Computed values

formula, space group, theory, ρλ figure of merit along the worst transport axis [×10⁻¹⁶ Ω m²]
Co3S4, C2/m, DFT (r2SCAN), 100